First-principles data

Formula, System, Method, Remark, ΔBE(C 1s) vs. C bonded to 3 H and N in SiH(NMe2)3(g) (adsorbate-free surface work function added) [eV]
"TiN(111), with a full layer of NH in the places of the next N", "C atom (in C4H13N2Si; bonded to 3 H and N; one of 4 alike) of the adsorbed product of the step N-H* + SiH(NMe2)3 → N-SiH(NMe2)2* + HNMe2, coverage 1.08 per nm²", RPBE ΔSCF on r2SCAN+rVV10 geometries, not checked against measurements; an idealized termination; the product may have lower forms; the hole is probably overscreened in this small cell, -1.85